First-principles data

formula & symmetry & method & remark & energy of mixing from TaCo2 and TaNi2 in the Fd-3m structure [meV/atom] \\
\hline
intermetallic Ta$_2$CoNi$_3$ & #166 & HSE & doubtful: the cell and its end members may not have kept one structure & 64.67 \\